First-principles data

crystal; space group; system; method; remark; result
borosilicate glass with an atomic ratio B:Si = 4:15 (modeled as Si₃₀B₈O₇₂); -; reaction Si-O + H2O → Si-OH + H-O of one molecule with one Si-O bond, in the reactant complex for cleavage of one typical Si–O bond (length 1.63 Å, Si–O–Si angle 124°, Si center bound to 4 O, departing O to 2 Si); r2SCAN+rVV10; the glass is a bond-switching model; "QTAIM charge of the attacked Si center 3.25 e; AIM charge on the departing oxygen atom -1.63 e; q_Bader(O of the molecule) -1.25 e; QTAIM charge of the transferred H atom 0.63 e"
Si2ON2; Cmc21; Sb on Si's site; HSE06; -; "nearest-neighbour distance dNN of Sb (neighbour: N), charge -3 2.13 Å; antimony displacement from the lattice site in the -3 charge state 0.81 Å; nearest-neighbour distance dNN of Sb (neighbour: O), charge -5 2.17 Å; antimony displacement from the lattice site in the -5 charge state 1.76 Å"